Relaxed structures from a DFT study of Zn on Si's site near the interface of amorphous SiO2 on amorphous InGaZnO4 (model 2)

They can include metastable forms and reference structures, such as a clean host or a free molecule. Learned potentials proposed many of the starting structures, and made any amorphous part.

A periodic cell (Ga20In20O150Si34Zn21), relaxed in r2SCAN:
245
Lattice="11 0 0 0 11 0 0 0 26.7144" pbc="T T T"
In 8.415 5.736 0.05
O 6.978 1.43 0.149
In -0.001 9.04 0.077
Zn 9.019 1.169 0.24
O 3.531 9.055 0.169
O 7.253 3.923 0.527
Zn 10.744 3.515 0.635
O 6.724 6.873 0.725
Zn 5.888 0.129 0.939
O 6.808 9.451 0.904
O 9.735 10.56 1.03
Zn 2.661 7.557 1.241
Ga 2.561 10.498 1.165
O 9.75 7.835 1.322
Zn 2.373 2.531 1.736
O 3.959 6.237 1.689
O 4.25 0.042 1.821
O 9.549 2.406 1.816
O 1.448 9.161 1.855
O 1.039 4.059 2.034
O 9.093 5.325 2.074
O 1.644 0.836 2.229
Zn 10.717 6.56 2.348
In 8.481 9.225 2.28
Zn 10.572 0.729 2.47
In 7.893 3.431 2.578
In 5.732 6.644 2.57
O 3.535 3.308 2.994
O 1.494 6.821 2.953
In 2.84 5.231 3.18
O 6.618 2.004 3.398
O 7.473 7.629 3.449
Ga 4.587 10.251 3.484
O 6.76 5.059 3.627
O 8.963 10.825 3.557
Ga 1.629 8.575 3.664
O 3.538 8.755 3.729
In 0.062 3.599 3.799
Ga 8.504 5.976 3.82
O 6.393 10.178 3.766
Zn 4.825 2.381 4.034
Zn 1.927 0.842 4.318
O 0.147 1.626 4.273
O 9.148 4.065 4.399
O 4.444 6.243 4.409
O 10.072 6.732 4.422
O 3.882 0.609 4.522
Ga 7.362 0.665 4.456
O 0.902 10.007 4.644
O 1.539 4.641 5.078
Zn 6.907 8.656 5.119
Zn 10.086 0.045 5.173
Ga 5.738 5.134 5.315
Ga 3.731 7.702 5.451
O 4.579 3.632 5.614
O 1.801 7.771 5.552
O 8.661 1.321 5.673
O 5.052 9 5.965
Ga 2.767 3.624 6.124
In 0.246 6.323 6.122
O 6.65 6.727 6.11
O 8.354 9.556 6.067
O 6.209 0.955 6.232
O 2.333 1.811 6.247
In 9.047 3.258 6.412
O 7.052 4.22 6.386
In 4.345 0.035 6.527
Ga 1.1 9.469 6.481
O 10.988 10.971 6.939
O 3.983 6.663 7.026
O 9.553 5.312 7.111
Zn 6.141 2.701 7.248
Zn 7.874 0.399 7.318
Ga 7.741 5.794 7.306
O 2.702 9.883 7.266
Ga 0.885 1.495 7.41
O 10.883 3.028 7.436
O 10.873 8.316 7.44
Zn 5.575 7.73 7.496
Ga 9.052 8.832 7.573
O 2.798 4.111 7.888
O 8.027 2.288 8.119
O 1.067 6.094 8.181
O 8.19 7.403 8.339
Ga 2.967 5.954 8.358
O 4.428 0.625 8.58
Zn 0.041 4.493 8.717
O 8.37 10.126 8.766
Zn 3.349 2.505 8.851
O 5.392 3.071 8.983
O 7.181 5.243 9.044
O 5.412 8.75 9.036
O 1.68 1.436 9.072
Ga 0.657 7.817 9.226
In 3.533 9.719 9.186
O 2.568 7.749 9.541
Ga 8.601 2.704 9.802
O 4.153 5.752 9.807
Ga 8.7 6.174 9.806
Ga 5.647 4.654 9.905
O 0.499 9.584 10.009
Zn 9.822 10.573 10.016
O 9.968 1.51 10.121
O 9.479 4.388 10.148
O 10.311 7.077 10.219
In 7.013 8.944 10.304
In 5.272 1.35 10.435
Ga 0.695 1.997 10.5
O 3.683 2.655 10.827
O 1.034 3.83 10.779
O 7.353 2.153 11.075
Ga 3.684 7.086 11.131
O 3.481 10.604 11.063
O 7.861 7.12 11.164
O 6.086 10.627 11.291
O 8.718 9.739 11.501
Ga 2.729 3.939 11.634
O 5.912 4.741 11.727
In 1.548 10.125 11.729
Zn 10.565 4.667 11.914
O 5.286 7.878 11.855
O 0.898 1.117 12.082
O 2.978 5.695 12.235
In 9.644 7.949 12.241
O 2.684 8.275 12.269
In 7.615 0.392 12.436
Zn 6.95 3.402 12.649
O 10.774 6.307 12.826
In 6.669 6.415 12.767
In 4.362 9.641 12.779
Zn 1.462 7.038 13.172
O 0.273 9.088 13.266
O 6.192 1.849 13.435
O 2.56 3.427 13.392
O 8.088 4.756 13.505
O 10.334 3.474 13.592
O 8.986 0.731 13.827
O 8.14 7.602 13.802
O 2.415 10.501 13.788
In 0.939 2.101 13.888
O 5.6 10.505 14.161
In 3.437 5.054 14.287
O 5.257 6.202 14.392
Si 1.105 9.862 14.466
Si 9.174 4.121 14.567
Si 5.604 1.028 14.717
O 0.148 0.08 14.993
O 4.15 1.607 15.134
O 2.14 6.494 15.069
Si 9.503 10.996 15.138
Si 8.128 8.122 15.337
O 8.943 9.505 15.32
O 8.293 3.052 15.414
O 3.987 8.244 15.527
O 1.643 2.502 15.714
O 9.852 5.047 15.728
Si 5.261 7.245 15.674
O 6.553 8.175 15.744
O 1.39 8.901 15.718
O 6.575 1.19 16.014
Si 2.495 7.773 16.027
Si 3.168 2.413 16.123
O 3.848 4 16.195
O 9.158 0.806 16.478
Si 7.963 1.887 16.482
O 8.787 7.226 16.479
O 5.036 6.26 16.936
Si 9.403 5.861 17.069
Si 4.625 4.785 17.462
O 3.214 1.812 17.599
O 2.566 7.564 17.604
O 5.93 3.956 17.828
O 8.284 5.063 17.924
O 7.942 2.436 17.994
O 10.574 6.272 18.093
O 0.709 0.835 18.402
Si 7.396 3.856 18.518
Si 2.029 1.799 18.722
O 3.657 4.87 18.717
O 1.458 3.263 18.987
Si 2.56 7.997 19.171
O 9.785 9.923 19.23
O 2.992 9.529 19.427
Si 10.825 0.146 19.584
Si 10.819 6.674 19.666
O 1.082 7.683 19.707
O 2.884 1.122 19.93
O 3.618 7.119 19.99
O 7.325 3.865 20.125
Si 3.804 5.536 20.211
O 9.597 7.551 20.3
O 9.903 1.21 20.42
Si 9.219 9.095 20.546
Si 2.532 10.664 20.506
O 0.007 5.377 20.58
O 0.934 10.533 20.605
Zn 1.237 3.992 20.745
O 5.318 5.387 20.72
O 7.633 9.145 20.938
O 2.807 4.856 21.256
Si 6.483 4.495 21.363
O 1.109 2.431 21.763
O 9.783 10.004 21.823
Si 9.385 0.624 21.852
O 7.758 0.587 21.981
O 3.162 10.515 21.967
O 7.4 5.468 22.237
Si 7.213 10.055 22.241
O 5.807 3.324 22.255
O 5.625 9.92 22.355
Si 4.353 10.642 23.022
O 10.046 1.456 23.062
Si 0.539 2.123 23.2
O 4.82 1.143 23.389
O 9.65 4.915 23.402
O 8.898 7.369 23.381
Si 8.32 5.848 23.5
Si 5.263 2.67 23.608
O 7.825 9.68 23.707
O 1.405 1.101 24.139
O 0.57 3.426 24.174
O 3.922 3.391 24.222
O 0.952 5.975 24.302
Si 8.885 8.647 24.374
O 3.861 9.923 24.383
Si 10.829 4.814 24.473
O 6.429 2.826 24.747
O 3.213 7.344 24.847
O 7.582 5.609 24.895
O 10.297 9.205 24.864
Si 2.047 6.365 25.419
Si 3.994 8.669 25.382
O 5.58 8.334 25.461
Si 1.204 1.24 25.732
Si 3.449 3.524 25.754
O 8.174 8.144 25.784
O 10.257 4.843 26.025
O 2.735 4.955 25.982
O 10.788 1.833 26.242
O 2.382 2.347 26.318
Si 6.359 2.894 26.365
O 1.504 10.789 26.374
Si 6.751 8.224 26.536
O 1.286 7.152 26.616
O 4.76 3.171 26.697

A periodic cell (Ga20In20O150Si34Zn21, charge +2), relaxed in r2SCAN:
245
Lattice="11 0 0 0 11 0 0 0 26.7144" pbc="T T T"
In 8.398 5.726 0.028
In 0.015 9.05 0.085
Zn 9.023 1.187 0.233
O 6.989 1.436 0.161
O 3.538 9.043 0.187
O 7.256 3.925 0.527
Zn 10.749 3.532 0.626
O 6.72 6.87 0.726
Zn 5.89 0.125 0.919
O 6.824 9.455 0.902
O 9.749 10.589 1.071
Ga 2.581 10.499 1.168
Zn 2.658 7.563 1.252
O 9.763 7.883 1.352
Zn 2.373 2.53 1.718
O 3.949 6.232 1.684
O 4.263 0.045 1.827
O 9.561 2.418 1.823
O 1.458 9.172 1.863
O 1.049 4.058 2.031
O 9.105 5.344 2.058
O 1.655 0.835 2.254
Zn 10.717 6.573 2.342
In 8.462 9.229 2.303
Zn 10.562 0.74 2.495
In 7.891 3.434 2.572
In 5.729 6.636 2.563
O 1.502 6.835 2.931
O 3.521 3.292 2.999
In 2.833 5.224 3.172
O 6.624 2.014 3.417
O 7.472 7.626 3.45
Ga 4.607 10.244 3.487
O 6.766 5.059 3.617
O 8.994 10.842 3.564
Ga 1.635 8.583 3.675
O 3.549 8.754 3.726
In 0.061 3.601 3.791
Ga 8.51 5.978 3.81
O 6.421 10.181 3.769
Zn 4.82 2.371 4.029
O 0.133 1.611 4.25
Zn 1.934 0.853 4.345
O 9.148 4.06 4.389
O 4.444 6.23 4.4
O 10.086 6.725 4.408
O 3.895 0.596 4.536
Ga 7.351 0.681 4.482
O 0.899 10.012 4.655
O 1.542 4.65 5.058
Zn 6.927 8.641 5.128
Zn 10.064 10.976 5.206
Ga 5.745 5.131 5.305
Ga 3.741 7.691 5.442
O 1.808 7.772 5.543
O 4.587 3.62 5.614
O 8.68 1.303 5.696
O 5.071 8.988 5.954
O 8.42 9.532 6.028
Ga 2.768 3.634 6.104
In 0.244 6.326 6.126
O 6.652 6.728 6.106
O 6.232 0.948 6.234
O 2.289 1.83 6.192
In 9.045 3.271 6.406
O 7.055 4.222 6.377
In 4.382 -0.001 6.534
Ga 1.117 9.462 6.49
O 10.997 10.973 6.938
O 3.986 6.656 7.019
O 9.55 5.319 7.098
Zn 6.126 2.714 7.231
Ga 7.744 5.8 7.303
O 2.717 9.886 7.265
Zn 7.887 0.421 7.354
Ga 0.877 1.513 7.396
O 10.868 3.035 7.437
O 10.888 8.315 7.444
Zn 5.573 7.717 7.5
Ga 9.065 8.828 7.574
O 2.797 4.099 7.874
O 7.994 2.309 8.12
O 1.07 6.085 8.178
O 8.196 7.403 8.341
Ga 2.967 5.953 8.354
O 4.434 0.637 8.577
Zn 0.051 4.488 8.735
O 8.374 10.127 8.749
Zn 3.373 2.506 8.841
O 1.701 1.46 9.045
O 5.372 3.08 8.969
O 7.177 5.244 9.036
O 5.418 8.773 9.015
Ga 0.664 7.817 9.233
In 3.53 9.718 9.193
O 2.572 7.748 9.534
Ga 8.594 2.7 9.81
O 4.146 5.745 9.804
Ga 8.699 6.167 9.81
Ga 5.649 4.664 9.91
O 0.501 9.587 10.007
Zn 9.814 10.569 10.026
O 9.976 1.509 10.072
O 9.472 4.382 10.149
O 10.313 7.075 10.22
In 6.996 8.926 10.32
In 5.27 1.33 10.458
Ga 0.697 1.994 10.479
O 3.692 2.667 10.809
O 1.033 3.829 10.757
O 7.34 2.136 11.067
Ga 3.688 7.08 11.132
O 3.486 10.614 11.062
O 7.864 7.112 11.167
O 6.08 10.609 11.3
O 8.709 9.738 11.496
Ga 2.721 3.947 11.624
O 5.912 4.734 11.725
In 1.55 10.125 11.728
O 5.295 7.873 11.842
Zn 10.55 4.636 11.916
O 0.894 1.116 12.059
O 2.974 5.695 12.235
In 9.636 7.959 12.246
O 2.693 8.277 12.259
In 7.59 0.372 12.468
Zn 6.949 3.393 12.65
O 10.802 6.309 12.766
In 6.677 6.402 12.775
In 4.365 9.634 12.789
Zn 1.472 7.052 13.185
O 0.285 9.065 13.268
O 6.168 1.851 13.431
O 2.571 3.408 13.374
O 8.103 4.747 13.479
O 10.348 3.48 13.591
O 9.001 0.754 13.806
O 8.162 7.579 13.807
O 2.413 10.502 13.775
In 0.938 2.087 13.876
O 5.625 10.504 14.151
In 3.437 5.043 14.285
O 5.26 6.188 14.386
Si 1.109 9.86 14.464
Si 9.176 4.12 14.562
Si 5.603 1.025 14.723
O 0.15 0.082 14.974
Si 9.503 0.009 15.121
O 2.144 6.5 15.057
O 4.141 1.576 15.15
Si 8.142 8.123 15.337
O 8.926 9.523 15.28
O 8.293 3.054 15.403
O 4 8.242 15.51
O 1.641 2.507 15.697
O 9.845 5.062 15.714
Si 5.267 7.233 15.669
O 6.567 8.15 15.742
O 1.404 8.908 15.719
O 6.58 1.195 16.012
Si 2.51 7.778 16.02
Si 3.162 2.404 16.123
O 3.842 3.988 16.187
O 9.165 0.813 16.466
Si 7.969 1.893 16.479
O 8.836 7.262 16.486
O 5.023 6.25 16.929
Si 9.398 5.868 17.063
Si 4.619 4.775 17.453
O 3.183 1.818 17.606
O 2.583 7.57 17.597
O 5.918 3.941 17.822
O 8.254 5.084 17.895
O 7.956 2.449 17.988
O 10.569 6.232 18.11
O 0.677 0.854 18.421
Si 7.389 3.866 18.503
Si 2.009 1.796 18.734
O 3.646 4.859 18.71
O 1.439 3.267 19.006
Si 2.562 8.006 19.162
O 9.75 9.933 19.254
O 3.002 9.531 19.439
Si 10.804 0.145 19.603
Si 10.82 6.686 19.661
O 1.075 7.7 19.683
O 2.858 1.126 19.946
O 3.587 7.104 19.999
O 7.319 3.885 20.11
Si 3.791 5.526 20.198
O 9.598 7.552 20.302
O 9.9 1.211 20.457
Si 2.525 10.659 20.518
O 0.035 5.412 20.619
Si 9.2 9.092 20.569
O 0.924 10.513 20.597
O 5.288 5.374 20.745
Zn 1.219 3.993 20.764
O 7.621 9.121 20.971
O 2.8 4.822 21.25
Si 6.485 4.497 21.359
O 1.037 2.431 21.759
O 9.775 9.997 21.845
Si 9.364 0.613 21.881
O 7.739 0.571 21.999
O 3.142 10.523 21.985
O 7.406 5.492 22.209
O 5.83 3.326 22.263
Si 7.189 10.04 22.262
O 5.602 9.905 22.377
Si 4.338 10.646 23.037
O 10.02 1.447 23.097
Si 0.507 2.119 23.22
O 4.817 1.147 23.391
O 9.65 4.918 23.39
O 8.917 7.375 23.387
Si 8.324 5.858 23.474
Si 5.271 2.67 23.608
O 7.806 9.671 23.732
O 1.398 1.105 24.142
O 0.565 3.432 24.176
O 3.931 3.399 24.223
O 0.95 5.984 24.305
Si 8.88 8.65 24.385
O 3.847 9.938 24.409
Si 10.826 4.824 24.468
O 6.435 2.82 24.753
O 7.573 5.605 24.865
O 3.216 7.347 24.858
O 10.278 9.239 24.891
Si 2.047 6.369 25.423
Si 3.997 8.671 25.387
O 5.585 8.346 25.466
Si 1.211 1.244 25.736
Si 3.456 3.531 25.753
O 8.182 8.112 25.792
O 10.245 4.851 26.018
O 2.73 4.957 25.986
O 10.794 1.838 26.25
O 2.388 2.349 26.323
Si 6.359 2.893 26.367
O 1.51 10.796 26.39
Si 6.756 8.222 26.538
O 1.284 7.16 26.623
O 4.762 3.175 26.703

A periodic cell (Ga20In20O150Si34Zn21, charge +2), relaxed in r2SCAN:
245
Lattice="11 0 0 0 11 0 0 0 26.7144" pbc="T T T"
O 4.739 3.196 0.006
In 8.368 5.736 0.037
In 10.964 9.044 0.061
O 6.959 1.447 0.162
O 3.511 9.008 0.213
Zn 8.992 1.186 0.252
O 7.231 3.936 0.544
Zn 10.722 3.529 0.645
O 6.711 6.885 0.731
Zn 5.862 0.135 0.923
O 6.799 9.466 0.879
O 9.715 10.576 1.062
Ga 2.552 10.469 1.191
Zn 2.614 7.54 1.266
O 9.712 7.861 1.319
Zn 2.355 2.509 1.744
O 3.925 6.218 1.683
O 4.236 0.032 1.829
O 9.534 2.411 1.838
O 1.409 9.153 1.872
O 1.034 4.041 2.041
O 9.085 5.337 2.072
O 1.631 0.813 2.269
Zn 10.686 6.581 2.336
In 8.431 9.225 2.293
Zn 10.543 0.726 2.495
In 7.873 3.436 2.586
In 5.708 6.626 2.561
O 1.475 6.819 2.932
O 3.507 3.279 3.013
In 2.812 5.209 3.176
O 6.609 2.005 3.418
O 7.451 7.622 3.447
Ga 4.59 10.232 3.488
O 6.748 5.056 3.622
O 8.976 10.828 3.566
Ga 1.605 8.571 3.681
O 3.521 8.744 3.715
In 0.039 3.594 3.798
Ga 8.494 5.977 3.819
O 6.406 10.175 3.755
Zn 4.811 2.361 4.038
O 0.119 1.606 4.261
Zn 1.918 0.846 4.355
O 9.133 4.062 4.404
O 4.427 6.22 4.394
O 10.068 6.736 4.415
O 3.88 0.586 4.536
Ga 7.345 0.672 4.477
O 0.88 10.005 4.663
O 1.527 4.641 5.065
Zn 6.918 8.639 5.123
Zn 10.058 10.979 5.204
Ga 5.729 5.123 5.309
Ga 3.723 7.683 5.429
O 1.791 7.762 5.541
O 4.573 3.613 5.621
O 8.673 1.303 5.694
O 5.054 8.981 5.929
O 8.399 9.532 6.039
Ga 2.753 3.621 6.107
In 0.23 6.315 6.129
O 6.641 6.72 6.101
O 6.229 0.937 6.228
O 2.274 1.818 6.2
In 9.04 3.266 6.423
O 7.045 4.213 6.378
Ga 1.105 9.457 6.493
In 4.379 10.988 6.527
O 10.981 10.963 6.947
O 3.977 6.647 7.003
O 9.542 5.314 7.098
Zn 6.126 2.7 7.227
Zn 7.888 0.406 7.349
Ga 7.736 5.796 7.295
O 2.708 9.88 7.259
Ga 0.864 1.499 7.409
O 10.863 3.026 7.457
Zn 5.558 7.716 7.484
O 10.885 8.31 7.455
Ga 9.061 8.823 7.576
O 2.785 4.085 7.878
O 7.997 2.288 8.133
O 1.073 6.077 8.177
Ga 2.968 5.939 8.34
O 8.193 7.396 8.336
O 4.424 0.646 8.559
Zn 3.359 2.487 8.837
Zn 0.089 4.464 8.763
O 8.376 10.119 8.756
O 5.382 3.078 8.965
O 7.19 5.226 9.029
O 5.426 8.812 8.969
O 1.687 1.431 9.058
Ga 0.669 7.808 9.234
In 3.527 9.726 9.183
O 2.576 7.753 9.527
Ga 8.601 2.685 9.822
O 4.168 5.758 9.773
Ga 8.714 6.145 9.79
Ga 5.656 4.662 9.898
Zn 9.804 10.558 10.044
O 9.975 1.491 10.109
O 0.48 9.556 10.061
O 9.479 4.364 10.161
O 10.329 7.039 10.21
In 6.993 8.913 10.299
In 5.297 1.348 10.419
Ga 0.701 1.965 10.504
O 3.698 2.652 10.803
O 1.034 3.808 10.753
O 3.471 10.618 11.046
O 7.342 2.127 11.086
Ga 3.693 7.084 11.103
O 7.886 7.101 11.139
O 6.075 10.617 11.27
O 8.697 9.722 11.506
Ga 2.726 3.927 11.613
O 5.915 4.737 11.718
O 5.322 7.891 11.759
In 1.561 10.113 11.757
Zn 10.57 4.636 11.921
O 0.922 1.109 12.096
O 2.969 5.69 12.185
In 9.668 7.947 12.209
O 2.732 8.268 12.267
In 7.561 0.345 12.494
Zn 6.944 3.391 12.648
In 6.698 6.415 12.732
In 4.402 9.647 12.728
O 10.824 6.304 12.777
Zn 1.47 7.095 13.219
O 0.344 9.026 13.322
O 2.588 3.423 13.376
O 6.176 1.88 13.489
O 8.093 4.726 13.508
O 10.357 3.454 13.597
O 8.993 0.668 13.827
O 8.19 7.589 13.759
O 2.476 10.468 13.798
In 0.982 2.099 13.911
O 5.682 10.508 14.089
In 3.45 5.107 14.213
O 5.21 6.353 14.271
Si 1.176 9.842 14.506
Si 9.184 4.092 14.565
Si 5.646 0.996 14.752
O 0.207 0.083 14.964
O 2.177 6.521 15.103
Si 9.562 10.954 15.127
O 4.181 1.46 15.271
Si 8.143 8.127 15.287
O 9.073 9.437 15.333
O 8.338 3.019 15.441
Si 5.32 7.326 15.604
O 6.559 8.326 15.59
O 1.728 2.51 15.732
O 9.859 5.054 15.698
O 4.007 8.261 15.68
O 1.442 8.925 15.801
O 6.649 1.123 16.027
O 4.044 3.986 15.998
Si 3.253 2.447 16.134
Si 2.515 7.764 16.128
O 9.239 0.768 16.471
Si 8.031 1.832 16.495
O 8.599 7.139 16.451
O 5.362 6.227 16.789
Si 9.36 5.849 17.029
Si 4.837 4.779 17.244
O 3.291 2.133 17.71
O 2.568 7.509 17.708
O 6.012 3.863 17.775
O 8.021 2.357 18.022
O 8.358 4.98 17.956
O 10.528 6.37 18.003
O 3.746 5 18.37
Si 7.455 3.779 18.523
O 0.773 1.355 18.641
Si 2.285 1.922 18.947
O 9.798 10.254 19.18
Si 2.411 7.85 19.295
O 1.962 3.467 19.581
Si 10.615 6.802 19.588
Si 10.852 0.426 19.657
O 0.867 7.825 19.679
O 3.043 9.286 19.691
O 3.117 0.954 19.914
Si 3.778 5.262 19.951
O 7.298 3.815 20.125
O 9.398 7.774 20.075
O 3.109 6.69 20.188
Si 9.154 9.327 20.404
O 2.994 3.905 20.548
O 10.704 5.506 20.492
O 0.973 10.657 20.538
O 9.914 1.422 20.565
Si 2.574 10.571 20.573
O 5.208 5.272 20.656
O 7.569 9.404 20.812
Zn 0.427 3.964 20.992
Si 6.433 4.457 21.34
O 9.757 10.114 21.75
Si 9.347 0.714 21.935
O 1.067 2.521 21.883
O 7.725 0.7 22.074
O 3.072 10.524 22.088
O 7.341 5.458 22.2
Si 7.165 10.153 22.213
O 5.756 3.317 22.267
O 5.578 9.994 22.362
Si 4.31 10.667 23.092
O 10.013 1.454 23.199
Si 0.504 2.124 23.302
O 9.625 4.883 23.388
O 8.882 7.34 23.352
O 4.76 1.168 23.465
Si 8.283 5.826 23.465
Si 5.227 2.69 23.639
O 7.806 9.655 23.631
O 1.409 1.103 24.19
O 3.894 3.439 24.247
O 0.528 3.423 24.284
O 0.906 5.973 24.31
Si 8.849 8.631 24.33
Si 10.777 4.818 24.505
O 3.854 9.936 24.459
O 6.404 2.85 24.764
O 10.253 9.205 24.846
O 7.554 5.591 24.866
O 3.163 7.345 24.857
Si 1.999 6.366 25.433
Si 3.966 8.648 25.412
O 5.545 8.3 25.468
O 8.138 8.136 25.745
Si 1.204 1.233 25.782
Si 3.423 3.543 25.783
O 10.204 4.865 26.049
O 2.679 4.96 26.012
O 10.788 1.82 26.3
O 2.381 2.341 26.359
Si 6.334 2.91 26.38
O 1.492 10.772 26.408
Si 6.732 8.227 26.525
O 1.236 7.16 26.627

A periodic cell (Ga20In20O150Si34Zn21, charge +2), relaxed in r2SCAN:
245
Lattice="11 0 0 0 11 0 0 0 26.7144" pbc="T T T"
In 10.959 9.075 0.047
O 6.92 1.446 0.079
Zn 8.913 1.163 0.185
O 3.524 9.061 0.197
O 7.247 3.93 0.473
O 6.75 6.929 0.702
Zn 5.863 0.163 0.941
Zn 10.626 3.951 0.894
O 6.815 9.505 0.901
O 9.761 10.646 0.935
Zn 2.634 7.554 1.228
Ga 2.578 10.497 1.206
O 9.74 7.912 1.335
O 9.574 2.429 1.555
O 3.987 6.272 1.67
Zn 2.374 2.572 1.812
O 1.419 9.189 1.845
O 4.256 0.056 1.85
O 9.185 5.297 1.935
O 1.078 4.101 2.14
O 1.654 0.87 2.179
In 8.474 9.296 2.285
Zn 10.592 0.81 2.411
Zn 10.733 6.706 2.393
In 7.929 3.397 2.528
In 5.762 6.68 2.556
O 1.543 6.864 2.935
O 3.602 3.359 2.983
In 2.902 5.281 3.197
O 6.652 1.995 3.365
O 7.531 7.622 3.43
Ga 4.631 10.264 3.513
O 8.993 10.898 3.514
O 6.807 5.061 3.573
Ga 1.664 8.617 3.665
O 3.566 8.778 3.725
Ga 8.54 5.946 3.772
O 6.444 10.174 3.764
Zn 4.861 2.396 4.038
In 0.176 3.678 3.981
O 0.172 1.669 4.215
Zn 1.952 0.863 4.325
O 9.167 4.034 4.31
O 4.501 6.277 4.401
O 10.129 6.655 4.378
O 3.917 0.63 4.533
Ga 7.393 0.677 4.466
O 0.937 10.049 4.642
Zn 10.131 0.084 5.141
O 1.637 4.721 5.131
Zn 6.952 8.644 5.127
Ga 5.791 5.155 5.298
Ga 3.756 7.726 5.456
O 1.819 7.808 5.542
O 4.634 3.655 5.614
O 8.697 1.334 5.677
O 5.086 9.016 5.957
O 6.677 6.742 6.113
O 8.403 9.557 6.052
O 6.245 0.974 6.227
O 2.351 1.857 6.226
Ga 2.84 3.656 6.165
In 0.274 6.385 6.16
In 9.052 3.277 6.401
O 7.09 4.236 6.376
In 4.388 0.045 6.544
Ga 1.129 9.507 6.491
O 0.021 0.008 6.926
O 3.992 6.682 7.023
O 9.573 5.335 7.056
Zn 7.921 0.417 7.326
Zn 6.168 2.722 7.258
Ga 7.769 5.815 7.316
O 2.738 9.899 7.271
Ga 0.915 1.531 7.401
O 10.91 3.064 7.386
O 10.903 8.337 7.444
Zn 5.587 7.741 7.504
Ga 9.074 8.846 7.579
O 2.842 4.13 7.926
O 8.041 2.307 8.123
O 1.083 6.1 8.198
Ga 2.992 5.987 8.382
O 8.227 7.408 8.353
O 4.454 0.633 8.601
Zn 0.061 4.494 8.714
O 8.397 10.138 8.768
Zn 3.389 2.52 8.887
O 5.408 3.079 8.995
O 7.21 5.244 9.05
O 5.44 8.765 9.043
O 1.709 1.479 9.063
In 3.549 9.719 9.202
Ga 0.678 7.826 9.252
O 2.59 7.745 9.546
Ga 8.618 2.704 9.815
O 4.199 5.778 9.812
Ga 8.721 6.177 9.832
Ga 5.676 4.666 9.926
O 0.538 9.594 10.027
Zn 9.85 10.565 10.03
O 9.991 1.507 10.108
O 9.513 4.386 10.136
O 10.328 7.089 10.242
In 7.032 8.931 10.329
In 5.3 1.325 10.465
Ga 0.716 1.98 10.511
O 1.058 3.805 10.816
O 3.722 2.647 10.856
O 7.37 2.142 11.087
O 3.504 10.596 11.083
Ga 3.712 7.066 11.158
O 7.876 7.108 11.195
O 6.115 10.606 11.333
O 8.749 9.73 11.514
Ga 2.741 3.903 11.683
O 5.92 4.734 11.75
In 1.573 10.098 11.771
Zn 10.582 4.644 11.921
O 5.311 7.855 11.887
O 0.914 1.09 12.089
O 3.003 5.666 12.254
In 9.646 7.939 12.281
O 2.71 8.253 12.279
In 7.66 0.386 12.454
Zn 6.928 3.377 12.675
O 10.793 6.289 12.82
In 6.683 6.4 12.812
In 4.4 9.627 12.789
Zn 1.467 7.045 13.203
O 0.313 9.019 13.335
O 2.571 3.399 13.448
O 6.2 1.8 13.459
O 8.096 4.743 13.488
O 10.339 3.461 13.598
O 9.053 0.735 13.825
O 2.436 10.468 13.816
In 0.919 2.072 13.897
O 8.149 7.592 13.853
O 5.61 10.451 14.216
In 3.459 5.058 14.296
O 5.29 6.155 14.475
Si 1.142 9.823 14.522
Si 9.161 4.095 14.559
Si 5.625 0.978 14.751
O 0.166 0.03 15.031
O 2.152 6.49 15.076
O 4.169 1.556 15.187
Si 9.521 10.996 15.156
O 8.872 9.546 15.345
O 8.252 3.024 15.371
Si 8.163 8.108 15.392
O 1.621 2.394 15.747
O 9.821 4.996 15.748
O 4.035 8.175 15.671
Si 5.293 7.155 15.794
O 1.461 8.899 15.801
O 6.616 8.037 15.893
O 6.599 1.149 16.047
Si 3.158 2.389 16.106
Si 2.52 7.721 16.092
O 3.794 3.971 16.208
O 9.202 0.842 16.486
Si 7.976 1.888 16.482
O 8.983 7.279 16.49
O 5.009 6.156 17.043
Si 9.334 5.818 17.069
Si 4.541 4.689 17.532
O 3.211 1.884 17.64
O 2.528 7.406 17.662
O 8.033 5.13 17.754
O 5.804 3.807 17.93
O 7.972 2.488 17.978
O 10.43 5.991 18.236
O 0.758 0.715 18.368
Si 7.326 3.873 18.486
Si 2.123 1.533 18.737
O 3.514 4.713 18.765
Si 2.377 7.823 19.222
O 9.698 9.935 19.167
O 1.401 2.999 19.325
Si 10.814 0.061 19.542
O 0.814 7.772 19.569
O 2.971 9.293 19.552
Si 10.629 6.671 19.712
O 2.971 0.878 19.92
O 7.378 3.949 20.1
O 3.169 6.828 20.192
O 9.343 7.558 20.184
Si 3.718 5.321 20.289
O 9.953 1.21 20.353
Si 9.061 9.103 20.458
O 1.033 2.745 20.584
O 5.299 5.406 20.57
O 0.905 10.475 20.595
Si 2.512 10.463 20.571
O 10.904 5.6 20.842
O 7.496 9.216 20.895
Si 6.472 4.578 21.294
O 2.995 4.474 21.433
Zn 1.171 4.522 21.502
Si 9.317 0.614 21.731
O 9.692 10.005 21.723
O 7.7 0.652 21.853
O 3.07 10.418 22.062
O 5.809 3.408 22.208
O 7.316 5.604 22.187
Si 7.142 10.134 22.209
O 5.566 9.991 22.394
O 9.954 1.423 22.974
Si 4.292 10.704 23.06
O 4.711 1.243 23.302
O 8.813 7.508 23.322
O 9.565 5.073 23.372
Si 8.229 5.995 23.447
Si 5.223 2.752 23.541
O 0.472 3.547 23.668
O 7.819 9.836 23.671
Si 0.103 1.986 23.887
O 1.534 1.197 23.997
O 3.91 3.495 24.195
O 0.977 5.983 24.227
Si 8.859 8.772 24.334
Si 10.786 4.889 24.364
O 3.865 10.046 24.479
O 6.393 2.857 24.692
O 7.504 5.726 24.846
O 3.19 7.424 24.821
O 10.293 9.297 24.81
Si 2.038 6.423 25.381
Si 3.992 8.725 25.404
O 10.813 1.766 25.543
O 5.575 8.383 25.458
Si 1.418 1.201 25.632
Si 3.457 3.605 25.729
O 8.176 8.258 25.75
O 10.261 4.761 25.908
O 2.709 5.015 25.963
O 2.375 2.408 26.264
Si 6.33 2.921 26.31
O 1.556 10.812 26.361
Si 6.762 8.288 26.522
O 1.241 7.184 26.569
O 4.745 3.227 26.67
In 8.349 5.737 26.691
